Calculated properties

Sn3Br8 [P21/c]; r²SCAN+rVV10; theoretical density 4.774 g/cm^3; mean distance to the closest neighbouring atom 2.662 Å; lattice constant a 7.489 Å; cell length b 6.880 Å; unit-cell parameter c 14.48 Å; lattice parameter β (conventional cell) 111.9 °
O4PtTi [C2/m, #12]; rev-vdW-DF2; theoretical density 7.148 g/cm^3; mean distance to the closest neighbouring atom 2.000 Å; lattice constant a 8.956 Å; cell length b 3.067 Å; unit-cell parameter c 5.288 Å; lattice parameter β (conventional cell) 101.0 °